Compound, Symmetry, Theory, Colour CIELAB (L*), Colour CIELAB (a*), Colour CIELAB (b*), Colour CIELAB (C*)
Mg2ZrIn4Sn, I4/mmm, r2SCAN, 88, -1, 1, 1
CaCu4Zn4, I4/m, r2SCAN, 89, -1, 15, 15
SrIn4Ga2, Cmmm, r2SCAN, 89, 0.00, 1, 1
FeNiPd6, P4/mmm, r2SCAN, 86, 2, 4, 4
Y2RhCuGa4, Amm2, r2SCAN, 77, 3, 6, 7
Sr3Pt7B2, R-3m, r2SCAN, 79, 2, 7, 7
Sr2Ag3Au, Cm, r2SCAN, 83, -3, 1, 3
IrCuGa2, Cmme, r2SCAN, 77, 1, 0.00, 1
BaCa2Pt7B2, R-3m, r2SCAN, 79, 1, 7, 7
Ti8Ge2C3N3, P-3m1, r2SCAN, 80, 2, 10, 10
Fr3Cu2Br7, I4/mmm, r²SCAN+rVV10, 19, 25, -18, 31
YNiPdIn, F-43m, r2SCAN, 82, -9, 21, 23
Sr3Ag4Si2, C2/m, r2SCAN, 83, -3, 9, 10
Ti3Nb3Pt2, R32, r2SCAN, 86, -1, 4, 5
ScZn2Ga3, Cmmm, r2SCAN, 86, 0.00, 0.00, 0.00
Pt2Cu2ZnGa2, C2/m, r2SCAN, 81, -1, 8, 8
Mg3Au4Al, P4/mmm, r2SCAN, 94, -1, 0.00, 1
Dy2Ir3Ge5, Ibam, r2SCAN, 71, 0.00, -1, 1
YSc3Ni2, Pmc2_1, r2SCAN, 76, 3, 1, 3
Zr2PdZn2, P4/mbm, r2SCAN, 77, 1, 6, 6
Ba2RhPtGa6, R-3m, r2SCAN, 80, -3, 3, 4
BaSr4In2, R-3m, r2SCAN, 76, -4, 12, 13
ThBeSn, P63/mmc, r2SCAN, 74, 2, 1, 2
Ag2Au2Ga3, C2/m, r2SCAN, 86, -1, 1, 1
SrHg, Pm-3m, r2SCAN, 85, 0.00, 6, 6
CaPd3Sb2, C2/m, r2SCAN, 73, 5, 7, 9
ScRuIrSi2, I-4m2, r2SCAN, 74, -2, 7, 7
Pd15GaBi4, P4/mmm, r2SCAN, 85, 1, 1, 1
Zr6NbRh5, Immm, r2SCAN, 80, 2, 5, 5
Ag7Al3, Pmm2, r2SCAN, 91, 1, -1, 1
YZr2Rh2, I4/mmm, r2SCAN, 76, 2, 5, 6
Cu2SF, Imma, r2SCAN, 62, 8, 36, 37